DFT results

| Formula | Symmetry | Case | experimental value | Method | Result |
|---|---|---|---|---|---|
| orthorhombic ZrZnO3 | Pnma, No. 62 | - | - | DFT-PBEsol | lowest zone-center optical phonon frequency (negative if imaginary) -52.01 cm-1; one-third of the trace of the high-frequency dielectric tensor 5.354; polarization-averaged long-wavelength refractive index 2.314 |
| Ni4MgSb | C2/m | - | - | DFT-PBEsol | lowest zone-center optical phonon frequency (negative if imaginary) -44.70 cm-1 |
| tetragonal InZnZrHf | I4/mmm, No. 139 | at 10 GPa | - | hybrid DFT (HSE06) | lowest zone-center optical phonon frequency (negative if imaginary) 89.34 cm-1 |
| monoclinic Mo2V | C2/m, No. 12 | - | - | SevenNet-0 (machine-learned potential) | lowest zone-center optical phonon frequency (negative if imaginary) 112.7 cm-1 |
| trigonal Bi2TiZr3Sb2 | P3m1, No. 156 | - | - | PET-OMat-S (machine-learned potential) | lowest zone-center optical phonon frequency (negative if imaginary) 64.13 cm-1 |
| tetragonal PtBaCs2O4 | I-4m2, No. 119 | - | - | MACE-MPA-0 (machine-learned potential) | lowest zone-center optical phonon frequency (negative if imaginary) -105.8 cm-1 |
| trigonal ordered In0.75Al0.25As | P3m1, No. 156 | +1.5% (0001) biaxial strain | - | DFT (r2SCAN) | lowest zone-center optical phonon frequency (negative if imaginary) 38.74 cm-1 |
| monoclinic MoCaO4 | P2/c, No. 13 | - | MoCaO4 (powellite, I41/a): refractive index 1.97 (at 589 nm, single listed index) | DFT (r2SCAN) | lowest zone-center optical phonon frequency (negative if imaginary) 81.23 cm-1; one-third of the trace of the high-frequency dielectric tensor 3.890; polarization-averaged long-wavelength refractive index 1.972 |